Calculated properties

Within r2SCAN, the (0001) surface of C40 niobium disilicide [No. 181] (8.8 Å film) (remark: doubtful: it includes the strain energy of another functional's geometry) is found to have a γ_surf of 2.37 J/m².
Within PBE, the (11-20) surface of C2SiSn [No. 156] (8.4 Å film) is found to have a γ_surf of 1.59 J/m².
Experimentally, Mo (bcc, Im-3m) has a mean surface energy of 2.2 J/m². Within r2SCAN, the (110) surface of molybdenum [No. 229] (19.9 Å film) is found to have a γ_surf of 3.00 J/m².
Within PBE, the (11-20) surface of AsPtSr [No. 194] (4.3 Å film) is found to have a γ_surf of 0.71 J/m².
The (11-20) surface of AlInPSb [No. 156] (8.5 Å film) was studied in PET-OMat-S (machine-learned potential), where its γ_surf equals 0.45 J/m².
The (111) surface of potassium sulphide [No. 225] (12.7 Å film) was studied in r2SCAN, where its γ_surf equals 0.20 J/m².
Within SevenNet-l3i5 (machine-learned potential), the (11-20) surface of Al2Ga3P5 [No. 160] (3.9 Å film) is found to have a γ_surf of 0.65 J/m².
Within LDA, the (10-11) surface of GeSb2Se2Te2 [No. 166] (10.6 Å film) is found to have a γ_surf of 0.40 J/m².